First-principles data

With PBEsol, we obtain for a (010)-oriented surface of Al3PAs2 (space group Cc, monoclinic) (6.0 Å thick layer) a surface energy per unit area of 0.94 J/m^2. With r2SCAN, we obtain for a (100)-oriented surface of BiCuOTe (space group P4/nmm, tetragonal) (6.0 Å thick layer) a surface energy per unit area of 0.44 J/m^2. With PET-OMat-S (machine-learned potential), we obtain for the (110) surface of CuPt (space group P4/mmm) (5.9 Å film) a surface energy per unit area of 1.80 J/m^2. With PBE, we obtain for the (010) surface of Ge2BiSbTe5 (space group Cm) (6.2 Å film) a surface energy per unit area of 0.08 J/m^2. With LDA, we obtain for a (10-11)-oriented surface of hcp Y (space group P63/mmc, hexagonal) (8.2 Å thick layer) a surface energy per unit area of 1.18 J/m^2. With r2SCAN, we obtain for a (11-20)-oriented surface of NbAlN2 (space group R-3m, rhombohedral) (7.2 Å thick layer) a surface energy per unit area of 2.95 J/m^2. With rev-vdW-DF2, we obtain for the (110) surface of AgTaS3 (space group Cmcm) (6.6 Å film) (remark: doubtful: it includes the strain energy of another functional's geometry) a surface energy per unit area of 1.02 J/m^2. Calculations on a (11-20)-oriented surface of Al2CaSi2 (space group P-3m1, trigonal) (8.3 Å thick layer) with LDA (remark: doubtful: it includes the strain energy of another functional's geometry) yield a surface energy per unit area of 1.12 J/m^2. Calculations on a (11-20)-oriented surface of ordered CdS0.5Se0.5 (space group R3m, rhombohedral) (6.3 Å thick layer) with AM05 yield a surface energy per unit area of 0.37 J/m^2. With PBEsol, we obtain for the (11-20) surface of TaSi3C2Ge2 (space group P3m1) (5.1 Å film) a surface energy per unit area of 0.99 J/m^2. With PBE+D3(BJ), we obtain for a (10-10)-oriented surface of AlInO3 (space group P63/mmc, hexagonal) (11.3 Å thick layer) (remark: doubtful: it includes the strain energy of another functional's geometry) a surface energy per unit area of 1.23 J/m^2. With PBE, we obtain for the (010) surface of BeZn2S2Te (space group Imm2) (5.9 Å film) a surface energy per unit area of 0.42 J/m^2. Calculations on a (10-10)-oriented surface of AlTi (space group P-3m1, trigonal) (10.2 Å thick layer) with LDA (remark: doubtful: it includes the strain energy of another functional's geometry) yield a surface energy per unit area of 1.68 J/m^2. With EAM (force field), we obtain for a (110)-oriented surface of CuAl (space group P4/mmm, tetragonal) (6.0 Å thick layer) a surface energy per unit area of 1.26 J/m^2. With PBE, we obtain for a (110)-oriented surface of Pd2ScNa (space group P4/mmm, tetragonal) (9.1 Å thick layer) a surface energy per unit area of 0.84 J/m^2. Calculations on a (11-20)-oriented surface of Ti2CN (space group R-3m, rhombohedral) (7.5 Å thick layer) with LDA (remark: doubtful: it includes the strain energy of another functional's geometry) yield a surface energy per unit area of 3.79 J/m^2. Calculations on a (001)-oriented surface of MnLaSi2 (space group Cmcm, orthorhombic) (6.0 Å thick layer) with RPBE (remark: doubtful: it includes the strain energy of another functional's geometry) yield a surface energy per unit area of 1.23 J/m^2. Calculations on the (110) surface of NaAgO (space group F-43m) (4.0 Å film) with RPBE (remark: doubtful: it includes the strain energy of another functional's geometry) yield a surface energy per unit area of 0.30 J/m^2. With PBEsol, we obtain for a (001)-oriented surface of MoW2Ta (space group C2/c, monoclinic) (6.8 Å thick layer) a surface energy per unit area of 3.36 J/m^2. With PBE, we obtain for a (100)-oriented surface of NbTiO4 (space group I-4m2, tetragonal) (7.8 Å thick layer) a surface energy per unit area of 0.55 J/m^2. Calculations on the (110) surface of Ta4SeS (space group P4mm) (4.7 Å film) with PET-MAD-S 1.6 (machine-learned potential) yield a surface energy per unit area of 1.60 J/m^2. Calculations on a (010)-oriented surface of CsI3 (space group Pnma, orthorhombic) (13.6 Å thick layer) with SCAN (remark: doubtful: it includes the strain energy of another functional's geometry) yield a surface energy per unit area of 0.07 J/m^2. With PW91, we obtain for a (100)-oriented surface of NiPtSiGe (space group P21, monoclinic) (10.8 Å thick layer) (remark: doubtful: it includes the strain energy of another functional's geometry) a surface energy per unit area of 1.56 J/m^2. With MACE-MPA-0 (machine-learned potential), we obtain for the (010) surface of Co4HfZrSi4 (space group C2/m) (5.6 Å film) a surface energy per unit area of 2.39 J/m^2. Calculations on the (110) surface of PtCuO2 (space group Pmna) (9.9 Å film) with PBE (remark: doubtful: it includes the strain energy of another functional's geometry) yield a surface energy per unit area of 1.15 J/m^2. With LDA, we obtain for a (001)-oriented surface of FeSi-type RuSi (7.0 Å thick layer) a surface energy per unit area of 2.55 J/m^2. Calculations on a (100)-oriented surface of TaAsP (space group C2/m, monoclinic) (8.0 Å thick layer) with PET-OMat-S (machine-learned potential) yield a surface energy per unit area of 1.20 J/m^2. Calculations on the (100) surface of BaCu2S2 (space group I4/mmm) (7.7 Å film) with rSCAN (remark: doubtful: it includes the strain energy of another functional's geometry) yield a surface energy per unit area of 0.73 J/m^2. With r2SCAN, we obtain for the (111) surface of AuCu3-type YSn3 (space group Pm-3m) (13.4 Å film) a surface energy per unit area of 0.44 J/m^2. With revPBE+D3(BJ), we obtain for a (11-20)-oriented surface of B4 MgO (9.9 Å thick layer) (remark: doubtful: it includes the strain energy of another functional's geometry) a surface energy per unit area of 1.96 J/m^2. When MgO (Fm-3m) is measured, the surface energy is 1.2 J/m² (experimental). Calculations on a (100)-oriented surface of VTiGe2Si2 (space group C2, monoclinic) (4.2 Å thick layer) with SevenNet-0 (machine-learned potential) yield a surface energy per unit area of 1.11 J/m^2. With LDA, we obtain for the (100) surface of IrPtGeSi (space group Pmn21) (10.8 Å film) (remark: doubtful: it includes the strain energy of another functional's geometry) a surface energy per unit area of 2.17 J/m^2.